BeCN2 in Pc by DFT-r2SCAN → density 2.19 g/cm³, formation energy ΔE_cp relative to the most competing phases 5 meV atom⁻¹, energy of cohesion 5.84 eV per atom
Gd₂ReC₂ in Pnma, No. 62 by DFT-r2SCAN → density 10.22 g/cm³, energy of cohesion 6.64 eV per atom, total DOS at the Fermi energy 0.19 per eV per atom
Sc₂Cm₄O₉ in C2/m, No. 12 by DFT-r2SCAN → density 9.69 g/cm³, formation energy ΔE_cp relative to the most competing phases 46 meV atom⁻¹, energy of cohesion 6.84 eV per atom
TiTaZn in P4/nmm, No. 129 by DFT-r2SCAN → density 9.90 g/cm³, formation energy ΔE_cp relative to the most competing phases 108 meV atom⁻¹, energy of cohesion 4.77 eV per atom, total DOS at the Fermi energy 0.66 per eV per atom
Tl₂Cd₂Te₃ in Imm2, No. 44 by r²SCAN+rVV10 → density 7.35 g/cm³, formation energy ΔE_cp relative to the most competing phases 12 meV atom⁻¹, energy of cohesion 2.55 eV per atom
TiBr₂Cl in Cmcm, No. 63 by r²SCAN+U+rVV10 → density 3.62 g/cm³, formation energy ΔE_cp relative to the most competing phases 47 meV atom⁻¹
Li₄BiS₂Br₃ in R3̄m, No. 166 by r²SCAN+D4 → density 4.32 g/cm³, formation energy ΔE_cp relative to the most competing phases 3 meV atom⁻¹
Al₂VO₄ in Cmmm, No. 65 by r²SCAN+U → density 4.34 g/cm³, formation energy ΔE_cp relative to the most competing phases 507 meV atom⁻¹, total DOS at the Fermi energy 0.01 per eV per atom
SrRh₃Si₂ in Imma, No. 74 by DFT-r2SCAN → density 7.61 g/cm³, energy of cohesion 5.53 eV per atom, total DOS at the Fermi energy 0.338 per eV per atom
PbF₂ in C2/m, No. 12 by DFT-PBE → density 7.87 g/cm³, formation energy ΔE_cp relative to the most competing phases 96 meV atom⁻¹, energy of cohesion 4.03 eV per atom [expt.: PbF2 (phase not stated): density = 8.37 g/cm³ (given as specific gravity), cohesive energy = 3.51 eV per atom (heats of formation)]
Cs₂Bi₂ZrSe₆ in P3̄1m, No. 162 by r²SCAN+rVV10 → density 5.56 g/cm³, energy of cohesion 3.73 eV per atom
Zr₄PtGa₁₂ in Im3̄m, No. 229 by DFT-r2SCAN → density 8.04 g/cm³, energy of cohesion 4.16 eV per atom, total DOS at the Fermi energy 0.401 per eV per atom